Calculated properties

GGA-PBEsol gives D019 Ti3In (space group P63/mmc) a ρ(300 K) of 69.6 micro-ohm cm.

MS-PBEl gives platinous sulfide (PtS) (space group P42/m) (uniaxial strain ε = -1.5% along [110]) a computed E_g^dir of 0.322 eV. As measured, unstrained PtS (P42/mmc) has a band gap of 0.64 eV (thermal gap).